Crystal, Space group, System, Functional, Remark, Result
H_i point defect near the interface of a-La2O3 on a-SiO2, -, "site in a-SiO2 at 2.4 Å from interface no. 1, bound to 1 O in the +1 state and to 1 Si in the -1 state", HISS, one site in one model; includes a wider rearrangement of the stack; not converged with the cell's size; the same calculation in HSE06 missed its lab check, effective correlation energy U (charge 0) -2.00 eV
"initially bare TiN(100), then modified (added O: 8.4 per nm²)", -, "recoil ejection of TiO4 from the surface, kick along the outward normal to the group TiO4 as a whole with ligands that it shared with its neighbours, which has 1 Ti-N and 4 O-Ti bonds to the surface and whose Ti lies 0.25 Å below the highest atom, 0.71 nm² cell at 0 K", r2SCAN molecular dynamics, not checked against measurements, outward kinetic energy left to the TiO4 once it has escaped (estimated after a recoil of 29.64 eV) 0.47 eV; outward kinetic energy left to the TiO4 once it has escaped (estimated after a recoil of 31.27 eV) 2.87 eV
bare Rh(111) surface, -, "C atom (bonded to 3 H and Pt; one of 2 alike) of intact adsorbed Pt(MeCp)Me3, coverage = 1.01/nm2", r2SCAN on r2SCAN+rVV10 geometries, "partly dissociated, with a bond stretched by over 18%", "Bader charge of C (ground state) -0.09 e; Bader charge of C (with the core hole, counting its charge) -1.05 e; adsorbate's gain of Bader electrons with the core hole (which overstates the charge transfer) 0.89; range of the initial-state C 1s shifts over the like atoms (highest less lowest) 0.10 eV"
wurtzite AlN, No. 186, "Ge-for-Al substitution neighboring a N monovacancy, spin magnetic moments of 1 and 0 μB in charge states +1 and 0, respectively", HSE06, -, transition level above valence band (+1/0) 3.39 eV; transition level below conduction band (+1/0) 2.21 eV
"SiO2(101) (α-cristobalite, 4.9 single silanols/nm²)", -, "reaction O-H* + SiMe(OMe)3 + H2O → O-SiMe(OMe)2* + MeOH + H2O (first ligand exchange), 1.63 nm² surface cell", r2SCAN+rVV10, -, "H-O distance at the transition state (a bond that the reaction forms, shorter of two) 1.14 Å; H-O distance at the transition state (a bond that the reaction forms, longer of two) 1.73 Å; Si-O distance at the transition state (a bond that the reaction forms) 1.83 Å; O-H distance at the transition state (a bond that the reaction breaks, shorter of two) 1.00 Å; O-H distance at the transition state (a bond that the reaction breaks, longer of two) 1.26 Å; Si-O distance at the transition state (a bond that the reaction breaks) 1.84 Å"
H loss from adsorbed Ni(CH2CHCH2) to give Ni(CH2CHCH)* and H* on the Al/Ni termination of NiAl(110) after preadsorption of 6.4 Al(CH3)/nm², -, 0.94 nm² surface supercell, rev-vdW-DF2, "this method missed its lab check on clean surfaces' barriers; the layer rearranges into a higher form than its reference, and a lower one may exist; it binds differently on the clean surface", "energy of the transition state less that on the clean surface, both relative to the gas 0.17 eV"
amorphous indium gallium zinc oxide with an atomic ratio of In:Ga:Zn = 3:2:1, -, "O atom (bonded to 1 In, 1 Ga and 1 Zn; 3.36 Å from the defect) at an O vacancy with one H 2.0 Å away (charge -1; as H on metal; the missing O was bonded to 3 In and 1 Ga; the metals nearest to the vacant site are Ga at 1.8 Å, In at 1.8 Å, In at 2.2 Å, In at 2.4 Å and Ga at 3.8 Å)", LAK on r2SCAN geometries, "such values missed their lab check; a learned potential made the glass; it may ionize in a larger cell; metals trap two of the electrons, and in HSE06 such forms are almost never as stable as charge +1", quadrupole coupling C_Q of ¹⁷O 3.47 MHz
oxidation of Si(GeH3)3-GeH3 (cluster model of SiGe) at the Si-Ge bond by CH₃CO₃H in the presence of HF in water, -, "3 extra waters included explicitly, relative to the preassociated etchant at 1 M, single-step oxidation path", PBE0-D3(BJ)/SMD//B3LYP-D4, this method missed its lab check; the change with temperature is unreliable; ωB97M-V's barriers for Ge and SiGe are far above those from measured etch rates, "log10 of the Eyring rate per bond in s⁻¹ (80 °C, 1 mol/L of preassociated etchant) -6.0"